Compound & Space group & Theory & Remark & Highest optical phonon frequency at Γ [cm⁻¹] \\
\hline
Mg₆LaTi & P4/mmm, no. 123 & PBEsol & not the ground state; without LO-TO splitting & 277 \\